Calculated properties

r2SCAN meta-GGA run on BaAgZn in P-6m2, (0001) surface finished: surface formation energy = 0.63 J m⁻²
isotropic Eliashberg theory in r2SCAN run on monoclinic Ti2CuSi2 in C2/m, monoclinic finished: superconducting critical temperature T_c from the isotropic Eliashberg equations = 0.0 K
r2SCAN meta-GGA run on hexagonal LaAgF4 in P-6, hexagonal finished: volume per atom = 14.6 A^3/atom
r2SCANh run on perovskite LuGaO3 in Pnma, orthorhombic finished: calculated E_g^dir = 5.71 eV, calculated energy gap including spin-orbit interaction = 5.68 eV, theoretical density = 9.18 g/cm³, energy relative to competing phases = 34 meV atom⁻¹; vs experiment: LuGaO3 (phase not stated): density = 8.8 g/cm³